formula & system & functional & remark & result \\
\hline
amorphous In2O3 & O atom (bonded to 4 In; 3.25 Å from the defect) at an O vacancy (charge 0; the missing O was bonded to 3 In; nearest metals In at 1.8 Å, In at 1.8 Å, In at 2.5 Å, In at 3.4 Å and In at 3.7 Å) & r²SCAN & such values missed their lab check; a learned potential made the glass & ¹⁷O QCC (C_Q) -2.37 MHz; quadrupolar asymmetry parameter η$_{Q}$ 0.51 \\
Si & point defect Ta$_\text{Si}$, charge -1, spin 1, about Td symmetry, nucleus: Si with 3 Si at 2.34 Å and 1 Ta at 2.49 Å, 2.49 Å from the atom with the most spin, mean of 4 alike & PBEsol on HSE06 geometries & the isotropic part lacks core polarization & ²⁹Si a$_{iso}$ 18.5 MHz; anisotropic ²⁹Si hyperfine constant b (A∥ = a + 2b) 0.37 MHz \\
bare NiAl(110) following bromine adsorption, 13.0 × 10¹⁴ cm⁻² Br added & removal of one surface atom as NiBr2(g), surface unit cell of 0.92 nm² & rev-vdW-DF2//r²SCAN+rVV10 & not checked against measurements; a rebuilt layer, which a real surface needn't reach; an upper bound & removal energy at the easiest site found, with any ligands taken from the surface 4.05 eV \\
bare α-Al2O3(0001) & ligand transfer O* + CF4 → O-CF3* + F*, which hands F to a top Al atom (originally bonded to 3 O), 1.37 nm² cell & r²SCAN+rVV10 & - & ZPE(TS) − ZPE(adsorbed state) -0.03 eV; ZPE correction to E$_{TS}$ (referenced to separated reactants) 0.00 eV; zero-point energy change upon adsorption prior to reaction 0.03 eV \\